ScNbGa2Sb2 (Amm2), +2.4% biaxial strain in the (001) plane; PBEsol; density of states within about 0.2 eV of the Fermi level: 0.393 states/eV per atom; energy relative to the unstrained cell: 12.56 meV/atom; mean in-plane stress, positive in tension: 4.305 GPa
RuBiO3 (R3c, rhombohedral); r2SCAN; density of states within about 0.2 eV of the Fermi level: 0.566 states/eV per atom
Au; r2SCAN; density of states within about 0.2 eV of the Fermi level: 0.272 states/eV per atom; mean Fermi velocity: 14.16 10⁵ m/s; shear modulus (Hill average): 18.38 GPa; Young's modulus (Hill average): 53.06 GPa; elastic constant C11: 170.6 GPa; elastic constant C12: 148.9 GPa [expt.: shear modulus 27 GPa (fcc), Young's modulus 82.7 GPa (wrought), C11 186 GPa (single crystal, 298 K, adiabatic), C12 157 GPa (fcc, single crystal, 298 K)]
Zn3CTe (Pmmm, orthorhombic), at 8 GPa; PBE; density of states within about 0.2 eV of the Fermi level: 0.203 states/eV per atom